Computed values

Formula & System & Functional & Remark & mid-film out-of-plane polarization as a fraction of the bulk value [%] \\
\hline
Pca2_1 Hf$_{0.5}$Zr$_{0.5}$O$_{2}$(111) ferroelectric capacitor with Ir(111) electrodes under short-circuit boundary conditions & 6 cation planes thick, ordered alloy, fcc Ir strained to fit the film, abrupt single-domain model, polarization counted from cubic fluorite, with 1/2 O removed and 1/2 N added for each outermost cation at its top interface, polarized toward the top interface & r2SCAN+rVV10 & not checked against measurements & 90 \\
short-circuited W(110)/Hf$_{0.5}$Zr$_{0.5}$O$_{2}$(001)/W(110) capacitor with a polar Pca2_1 film & 8 cation planes thick, ordered alloy, bcc W strained to fit the film, abrupt single-domain model, polarization counted from cubic fluorite, with Mg in place of all the outermost cations and 1 O removed for each outermost cation at its top interface, polarized away from the top interface & r2SCAN+rVV10 & not checked against measurements; the film became distorted at an interface & 90 \\
a shorted capacitor of tetragonal (P4mm) BaTiO3 (001) between Pt(001) electrodes & 17 cation planes thick, ending in BaO, fcc Pt strained to fit the film, abrupt single-domain model, with Ca in place of all the outermost cations at its top interface, polarized away from the top interface & r2SCAN+rVV10 & not checked against measurements & 107 \\
Pca2_1 HfO$_{2}$(111) ferroelectric capacitor with Cr(111) electrodes under short-circuit boundary conditions & 6 cation layers thick, bcc Cr strained to match the film, single domain with abrupt interfaces, polarization relative to cubic fluorite & r2SCAN+rVV10 & not checked against measurements; the electrode is strained by up to 5.6% & 118 \\
Mo(110)/w-Al$_{0.67}$Sc$_{0.33}$N(0001)/Mo(110) capacitor in short circuit & 8 cation planes thick, ordered alloy with zigzag chains of the rarer cation, bcc Mo strained to fit the film, single domain, with Mg in place of all the outermost cations at its top interface, polarized toward the top interface & r2SCAN+rVV10 & not checked against measurements; an interface reacted & 99 \\